Simulation summary

anatase-structured TiO₂, (101) film coherently strained by +1% in plane, C2/m, crystal frame of undistorted anatase by PBEsol on r2SCAN+rVV10 geometries (remark: not checked against measurements) → mean Z*_aa(Ti) 6.65 e, site-averaged b-axis Born effective charge of titanium 6.43 e, average Born effective charge of Ti along the c axis 5.73 e, mean Z*_aa(O) -3.32 e, site-averaged b-axis Born effective charge of oxygen -3.21 e, average Born effective charge of O along the c axis -2.87 e
perovskite-type SrTiO₃ in which hafnium replaces 1 of the titanium atoms in 4 formula units, coherently strained (001) film, biaxial ε_∥ = -1%, P4 symmetry, referred to pseudocubic axes with b ≥ a by PBEsol on r2SCAN+rVV10 geometries (remark: not checked against measurements; functionals give different space groups; for one orientation of the dopants) → mean Z*_aa(Ti) 6.88 e, site-averaged b-axis Born effective charge of titanium 6.88 e, average Born effective charge of Ti along the c axis 6.16 e, mean Z*_aa(O) -3.08 e, site-averaged b-axis Born effective charge of oxygen -3.08 e, average Born effective charge of O along the c axis -2.95 e
anatase TiO₂ with 1 Ti replaced by Si in a supercell of 8 formula units, -2% biaxially strained (001) film, P-42m structure, axes as in the parent anatase cell, taking a ≤ b by PBEsol on r2SCAN+rVV10 geometries (remark: not checked against measurements; its symmetry isn't settled) → mean Z*_aa(Ti) 6.26 e, site-averaged b-axis Born effective charge of titanium 6.26 e, average Born effective charge of Ti along the c axis 5.40 e, mean Z*_aa(Si) 4.84 e, site-averaged b-axis Born effective charge of silicon 4.84 e, average Born effective charge of Si along the c axis 4.49 e